crystal; space group; case; theory; remark; result
AgAl4 intermetallic; #187; +1% biaxial strain in the (11-20) plane; EAM (force field); doubtful: it relaxed to a cell whose proportions differ from the given one's by over 8%; "strain energy per atom 1.379 meV/atom; mean in-plane stress σ∥ (positive = tensile) 1.272 GPa"
Zr5HfCN5; #156; -1.5% uniaxial strain along [1-100]; DFT-PBEsol; -; "electronic density of states near the Fermi level (within about 0.4 eV) 0.294 states/eV per atom; strain energy per atom 3.188 meV/atom; tension-positive uniaxial stress -5.532 GPa"